ordered CdSe0.5S0.5 (space group P-4m2)
functional: vdW-DF2
energy of mixing from CdS and CdSe in the F-43m structure: 6.526 meV/atom